First-principles data

According to HSE06 on r2SCAN geometries, a Ga atom (with a share of the trapped electrons; neighbours O at 1.81, 1.83 and 1.96 Å; nearest metal Ga at 2.60 Å; 1.56 Å from the defect) at an O vacancy (charge 0; the missing O was bonded to 2 Ga and 1 Zn; nearest metals Ga at 1.6 Å, Ga at 1.6 Å, Zn at 2.0 Å, Zn at 3.8 Å and In at 3.8 Å) in amorphous form of InGaZnO4 (remark: such values missed their lab check; a learned potential made the glass) has a quadrupole coupling C_Q of ⁷¹Ga of 26.3 MHz and a field-gradient asymmetry η of 0.33.